Q: What does ωB97X-D3(BJ) give for the product complex for the gas-phase ligand-exchange reaction WH₃Cl₂ + AlH₃ → WH₄Cl + AlH₂Cl (doublet state)?
A: The Mayer bond order (MBO) of the additional H–Al bond linking the reactants is 0.15, the sum of Hirshfeld charges on the atoms of the first reactant is -0.15 e and the integrated spin density on the atoms of reactant 1 is 0.96.